Simulation summary

C<sub>7</sub>H<sub>14</sub>O<sub>2</sub>Cl<sub>2</sub> (space group P1, no. 1) | HSE06 | calculated band gap 6.58 eV
LaYTe<sub>2</sub> (space group R3m, no. 160) | HSE06 | calculated band gap 0.00 eV